Simulation summary

InGaZnO4 in P2/m, S on O's site, with its cations ordered, on the O site with 2 Ga + 2 Zn neighbours at a mean 2.03 Å, net spin 1 μB at charge +1 and 0 μB at charge 0, in a metastable form at charge 0
functional: DD-r²SCAN
remark: one charge is never the lowest (negative U)
charge-state transition level (0/+1) referenced to the VBM: 1.35 eV
charge-state transition level (0/+1) under the CBM: 2.73 eV